1. 4H-SiC (P63mc), Pd on Si's site, 4H polytype, hexagonal (h) Si site, charge +2, no free-carrier scattering, 1e20 defects/cm³: PBEsol (partly with r²SCAN force constants) + T-matrix and Boltzmann transport (remark: the same calculation in r2SCAN missed its lab check on dopants that give free carriers; from a small supercell, whose images affect the defect strongly) mean phonon-defect scattering rate τ⁻¹ at 2 THz from the mass perturbation V$_{M}$ alone 0.82 ns⁻¹, mean phonon-defect scattering rate τ⁻¹ at 3 THz from the mass perturbation V$_{M}$ alone 6.3 ns⁻¹, mean phonon-defect scattering rate τ⁻¹ at 4 THz from the mass perturbation V$_{M}$ alone 42 ns⁻¹, mean phonon-defect scattering rate τ⁻¹ at 6 THz from the mass perturbation V$_{M}$ alone 290 ns⁻¹, mean phonon-defect scattering rate τ⁻¹ at 8 THz from the mass perturbation V$_{M}$ alone 74 ns⁻¹, mean phonon-defect scattering rate τ⁻¹ at 12 THz from the mass perturbation V$_{M}$ alone 60 ns⁻¹
2. sphalerite ZnTe, $\mathrm{Si_{Te}}$ defect, defect charge -2, concentration 1e20 cm⁻³, carrier-phonon scattering not included: r²SCAN + T-matrix and Boltzmann transport (remark: this method missed its lab check on dopants that give free carriers; the change in the bonds probably reaches beyond the atoms calculated) mean phonon-defect scattering rate τ⁻¹ at 0.5 THz from the mass perturbation V$_{M}$ alone 0.050 ns⁻¹, mean phonon-defect scattering rate τ⁻¹ at 1 THz from the mass perturbation V$_{M}$ alone 0.92 ns⁻¹, mean phonon-defect scattering rate τ⁻¹ at 1.5 THz from the mass perturbation V$_{M}$ alone 7.1 ns⁻¹, mean phonon-defect scattering rate τ⁻¹ at 2 THz from the mass perturbation V$_{M}$ alone 26 ns⁻¹
3. wurtzite ZnO (P6$_{3}$mc), $\mathrm{Pt_{Zn}}$ defect, q = -1, spin 1/2, with off-center relaxation of Pt, defects at 1×10²⁶ m⁻³, phonon-electron scattering omitted: r²SCAN + T-matrix and Boltzmann transport (remark: this method missed its lab check on dopants that give free carriers; leaves out scattering by the defect's spin or reorientation) mean phonon-defect scattering rate τ⁻¹ at 1.5 THz from the mass perturbation V$_{M}$ alone 9.8 ns⁻¹, mean phonon-defect scattering rate τ⁻¹ at 2 THz from the mass perturbation V$_{M}$ alone 82 ns⁻¹, mean phonon-defect scattering rate τ⁻¹ at 3 THz from the mass perturbation V$_{M}$ alone 29 ns⁻¹, mean phonon-defect scattering rate τ⁻¹ at 4 THz from the mass perturbation V$_{M}$ alone 26 ns⁻¹
4. bixbyite In$_{2}$O$_{3}$, $\mathrm{As_{O}}$ defect, q = +3, As relaxed off-site to a vacancy–interstitial-like geometry, no electron–phonon scattering, defect density 1e20 cm⁻³: PBEsol (partly with r²SCAN force constants) + T-matrix and Boltzmann transport (remark: the same calculation in r2SCAN missed its lab check on dopants that give free carriers) mean phonon-defect scattering rate τ⁻¹ at 0.5 THz from the mass perturbation V$_{M}$ alone 0.0045 ns⁻¹, mean phonon-defect scattering rate τ⁻¹ at 1 THz from the mass perturbation V$_{M}$ alone 0.074 ns⁻¹, mean phonon-defect scattering rate τ⁻¹ at 1.5 THz from the mass perturbation V$_{M}$ alone 0.41 ns⁻¹, mean phonon-defect scattering rate τ⁻¹ at 2 THz from the mass perturbation V$_{M}$ alone 1.6 ns⁻¹, mean phonon-defect scattering rate τ⁻¹ at 3 THz from the mass perturbation V$_{M}$ alone 5.5 ns⁻¹, mean phonon-defect scattering rate τ⁻¹ at 4 THz from the mass perturbation V$_{M}$ alone 8.9 ns⁻¹
5. GaInZnO$_{4}$ (R3m), $\mathrm{P_{Ga}}$ defect, ordered model, q = +2, n$_{def}$ = 1×10²⁰ cm⁻³, without phonon-carrier scattering: PBEsol (partly with r²SCAN force constants) + T-matrix and Boltzmann transport (remark: the same calculation in r2SCAN missed its lab check on dopants that give free carriers; the real, disordered material conducts heat much less well) mean phonon-defect scattering rate τ⁻¹ at 1 THz from the mass perturbation V$_{M}$ alone 0.031 ns⁻¹, mean phonon-defect scattering rate τ⁻¹ at 1.5 THz from the mass perturbation V$_{M}$ alone 0.17 ns⁻¹